Simulation summary

reaction MoO2Cl2* + H* → MoO2Cl* + HCl* on Si-terminated tetragonal MoSi2(112) / harmonic transition-state theory on RPBE//rev-vdW-DF2 (remark: the surface itself rearranges; a lower path, on which other bonds change too, may exist; only an estimate, as no saddle converged) / log10(k_rev/s⁻¹) at 300 °C, per site at unit coverages -4.4
scission of surface-bound MoO(CH3)Cl3 into surface-bound MoOCl3 and CH3 on Mo(110) / harmonic transition-state theory on rev-vdW-DF2 (remark: this method missed its lab check on barriers; a lower path, on which other bonds change too, may exist; a reactant or product has no intact minimum) / log10(k_rev/s⁻¹) at 300 °C, per site at unit coverages -3.0
reaction Ru(cyclo[C(CHCH3)CHCHCHCH])(dmpd)* → Ru(dmpd)* + cyclo[C(CHCH3)CHCHCHCH]* on Ru(10-11), dmpd: 2,4-dimethylpentadienyl / harmonic transition-state theory on rev-vdW-DF2 (remark: this method missed its lab check on barriers; the barrier may be too low, as DFT didn't follow the whole path; the saddle is mainly another motion than the bond's breaking) / log10(k_rev/s⁻¹) at 300 °C, per site at unit coverages 1.3
formation of CH2C* and C* from CH2CC* on the Mo/N-terminated (001) facet of β-phase Mo2N / harmonic transition-state theory on optB88-vdW//rev-vdW-DF2 (remark: the same calculation in rev-vdW-DF2 missed its lab check on barriers) / log10(k_rev/s⁻¹) at 300 °C, per site at unit coverages -6.5
step in which adsorbed Ti(CH3)Cl3 and adsorbed SiH3 react to give adsorbed Ti(CH3)Cl2 and adsorbed SiH3Cl on Si-terminated C54-TiSi2(111) / harmonic transition-state theory on optB88-vdW//rev-vdW-DF2 (remark: the same calculation in rev-vdW-DF2 missed its lab check on barriers; a pose that displaces a surface atom is lower; a pose with a barely broken bond is lower) / log10(k_rev/s⁻¹) at 300 °C, per site at unit coverages 6.9
reaction Cu(acac)2* → Cu(acac)* + acac* on Al-terminated θ-CuAl2(001) precovered with 10.9 O per nm², 1.83 nm² cell, acac: acetylacetonate / harmonic transition-state theory on RPBE//rev-vdW-DF2 (remark: the surface itself rearranges; a bond is so stretched that an adsorbate may be little more than its pieces; the layer rearranges into a higher form than its reference, and a lower one may exist; an adsorbed state may be short-lived; the layer has a lower arrangement that the search missed; counts from the reactant's rearranged layer; the top may be too high, as its layer is in a higher form than the reactant's; only an estimate, as no saddle converged; further bonds break past the saddle) / log10(k_rev/s⁻¹) at 300 °C, per site at unit coverages -2.7
reaction Al(N(CH3)3)* → Al* + N(CH3)3* on Rh(111) precovered with 9.9 AlCl per nm², slab area 1.01 × 10⁻¹⁴ cm² per cell / harmonic transition-state theory on RPBE//rev-vdW-DF2 (remark: the layer rearranges into a higher form than its reference, and a lower one may exist; the saddle has no imaginary mode on a rigid slab; the surface itself rearranges; may be too fast, as any rise to the separated fragments isn't counted) / log10(k_rev/s⁻¹) at 300 °C, per site at unit coverages 1.8
the reaction Ta(CH3)3Cl2* + AlH3* → Ta(CH3)3Cl* + AlH3Cl* on Al-terminated Al3Ta(110) / harmonic transition-state theory on RPBE//rev-vdW-DF2 (remark: a lower path, on which other bonds change too, may exist) / log10(k_rev/s⁻¹) at 300 °C, per site at unit coverages -5.9
I loss from SiI3N(C(CH3)(NCH3))(CH3)* to give SiI2N(C(CH3)(NCH3))(CH3)* + I* on the Ru/Si-terminated (110) facet of RuSi (CsCl prototype) / harmonic transition-state theory on r2SCAN+rVV10//rev-vdW-DF2 (remark: the same calculation in rev-vdW-DF2 missed its lab check on barriers) / log10(k_rev/s⁻¹) at 300 °C, per site at unit coverages -9.3 / log10 of the fraction of gas-phase collisions with the surface that lead to reaction at 300 °C 0.0